Calculated properties

We ran PBEsol on HSE06 geometries on the W–Lu complex (W_Hf–Lu_Hf) in m-HfO2 (charge -1, spin 1, about C1 symmetry, nucleus: Lu with 7 O at 2.15 to 2.35 Å, part of the defect, 3.3 Å from the atom with the most spin) (remark: the isotropic part lacks core polarization) and found that its isotropic ¹⁷⁵Lu hyperfine coupling a is 14.1 MHz and its axial ¹⁷⁵Lu hyperfine coupling b (A∥ = a + 2b) is 0.68 MHz.